Computed values

We ran r²SCAN+D3(BJ)-ATM on Na$_3$AgBr$_3$I (Cm) and found that its conduction-band effective mass is 0.38 mₑ.